Compound  Space group  Case  Functional  Theoretical band gap [eV]
rhombohedral ordered WSe₁.₅S₀.₅  R3m  -  r²SCAN+D3(BJ)  1.12
tetragonal scandium calcium bismuth oxide (ScCa₂BiO₆)  P4/mmm  -  PBEsol  0.21
trigonal hafnium zirconium titanium selenide (HfZrTi₂Se₈)  P3m1  (0001) biaxial strain, ε = +2%  rev-vdW-DF2  0.00
trigonal Sn₃Si₂C₃  P3m1  with the lattice vectors of Ge₃Si₂C₃  rev-vdW-DF2  0.00